DFT results

PET-OMat-S+D3(BJ) (machine-learned potential) run on rutile GeO2 (P42/mnm), +2% uniaxial strain along [001] finished: ΔE vs. the undeformed cell = 4.553 meV/atom, σ (uniaxial, tension positive) = 7.457 GPa